First-principles data

r²SCAN+rVV10 gives tantalum at the vanadium position (Ta_V) (site 2 of 3) in monoclinic GaMn6V5 [C2/m, #12] (1 in 10) (remark: doubtful) a DOS near E_F (about ±0.4 eV) of 0.561 states/eV per atom, a spin polarization P close to the Fermi level of 4.71 %, a total magnetic moment per cell of 9.58 μB and a largest on-site spin moment of 2.881 μB.

r²SCAN gives the monoclinic W5V4(010) surface [C2/m, #12] (8.6 Å film) a DOS near E_F (about ±0.2 eV) of 0.875 states/eV per atom.

HSEsol gives the tetragonal SnNi6TeSe(100) surface [I4mm, #107] (7.4 Å film) a DOS near E_F (about ±0.2 eV) of 0.443 states/eV per atom.

PBEsol predicts that a (110) film of Zr5NO2 (about 10 Å thick (on the ordered crystal's own axes), with S for the outermost O) has a DOS near E_F (about ±0.2 eV) of 0.704 states/eV per atom.

PBEsol predicts that Pt substituting for Cu in MgNi2Cu3 [C2/m] (1 in 18) has a DOS near E_F (about ±0.4 eV) of 0.667 states/eV per atom.

optB88-vdW predicts that tetragonal TaTi2Ge2 [P4/mbm, #127] has a calculated band gap of 0.0 eV.

PET-OMAD-S (machine-learned potential) predicts that cubic ordered KI0.75Cl0.25 [Pm-3m, #221] has a VRH shear modulus G of 6.42 GPa, a VRH-averaged elastic modulus E of 16.67 GPa, an ω_max(Γ) of the simulation cell of 122.5 cm-1, a ΔE_mix vs. Fm-3m KCl and Fm-3m KI of 30.75 meV/atom, a Voigt-Reuss-Hill Poisson ratio ν_VRH of 0.298 and a longitudinal sound speed in the polycrystalline material of 2.750 km s⁻¹.

PBEsol predicts that the tetragonal AuPdSrSi2(100) surface [I-4m2, #119] (8.7 Å film) has a surface formation energy of 1.1 J m-2.

r²SCAN gives orthorhombic Al2PtBa [Cmcm, #63] a ΔH_f of -0.9 eV atom⁻¹.

HSE06 predicts that yttrium at the platinum position (YPt) in Cr3Si-type PtNb3 (1 in 8) has a DOS near E_F (about ±0.4 eV) of 0.760 states/eV per atom.

r²SCAN gives Ti substituting for Zr (14-fold site) in MgZr6N [P-1] (1 in 18) a cell parameter a of 5.271 Å, a cell parameter along the b axis of 5.840 Å, a unit-cell parameter c of 5.888 Å, a d_avg (doped site to nearest atom) of 2.087 Å and a change in average atomic volume of -0.978 %.

r²SCAN gives germanium at the carbon position (GeC) in cubic SnMn3C [Pm-3m, #221] (1 in 8) a substitutional energy of 2.0 eV.

r²SCAN predicts that scandium at the platinum position (ScPt) in trigonal In3Pt2 [P-3m1, #164] (1 in 12) has a DOS near E_F (about ±0.4 eV) of 0.281 states/eV per atom.

r²SCAN+rVV10+SOC predicts that the (110) surface of Hf2RhZn [P4/mmm] (9.3 Å film) (remark: doubtful: it includes the strain energy of another functional's geometry) has a surface formation energy of 2.0 J m-2.

HSE06 predicts that Al substituting for Se in BiSeO3Cl [P212121] (1 in 4) has a calculated largest E_g near the Fermi energy of 3.069 eV, a calculated occupied-unoccupied gap of 1.065 eV, a total magnetic moment per cell of 1 μB and a largest on-site spin moment of 0.316 μB.

rVV10 predicts that a neutral antimony-on-silver antisite defect (SbAg) in rhombohedral Ag3Rb2FrSb2 [R-3m, #166] (32-atom cell) (remark: doubtful: the moment doesn't fit the electron count, so bands are partly filled on this k-mesh) has a total magnetic moment per cell of 0.866 μB and a largest on-site spin moment of 0.148 μB.